Calculated properties

DFT (PBEsol) predicts that the band of the O-H stretch of OH bonded to Hf (the highest in wavenumber of 3 such; one mode per cell) at the reacting site before the step Hf-O-H* + ZnEt2 → Hf-O-ZnEt* + C2H6 (earlier: HfCl4 binds at O-H and loses Cl as HCl, then H2O replaces the grafted group's Cl with OH, releasing HCl (three times)) on OH-terminated α-cristobalite SiO2(101) with 4.9 single Si-OH groups per nm² (1.6 nm² cell) (remark: not checked against measurements) has an infrared band strength per cell for out-of-plane polarisation of 110 km/mol.